Calculated properties

Compound & Space group & Case & Theory & Result & experiment \\
\hline
Cs3AuC4N4 & R3c & - & GGA-PBEsol & electron band mass 3.07 m₀ & - \\
CsKSe & R-3m, rhombohedral & - & GGA-PBEsol & electron band mass 0.32 m₀ & - \\
Hf₄RhCu & P4/mmm, tetragonal & - & r2SCAN+SOC & formation energy -0.40 eV per atom & - \\
Na₄H₂O₂BrCl & Pm, monoclinic & - & GGA-PBEsol & shear sound speed (polycrystalline) 2.032 km/s; Debye temperature ΘD from the average sound velocity 270.3 K & - \\
Ba2Al2O5 & C2/m & - & HSE06 hybrid DFT & calculated lowest direct bandgap 5.622 eV & - \\
Mg3Zn3SSe2Te3 & Pm & - & DFT-LDA & average volume per atom 26.3 Å3/atom & - \\
InGaAl₂P₂Sb₂ & Pm, monoclinic & - & GGA-PBEsol & bulk modulus K 62 GPa & - \\
CsKIn₂Pb₂ & P4mm, tetragonal & - & HISS & softest optical mode frequency at q = 0 (negative if unstable) 13.53 cm-1 & - \\
silicon carbide & P3m1, trigonal & (11-20) biaxial strain, ε = +1.5% & HSEsol & calculated bandgap 2.42 eV & unstrained SiC (phase not stated): band gap 2.3 eV (298 K, one of two polymorphs) \\
Mg₂Ru₂O₈ClF & Cm, monoclinic & - & r2SCAN meta-GGA & formation energy -1.48 eV per atom & - \\
In3NbTe2 & I4/mmm & - & r2SCAN meta-GGA & near-Fermi-level density of states (DOS, window half-width ≈ 0.2 eV) 0.904 states/eV per atom & - \\
LuCoIrGe2 & I-4m2 & +1.5% biaxial strain in the (001) plane & r2SCAN meta-GGA & out-of-plane strain normal to (001) -1.187 % & - \\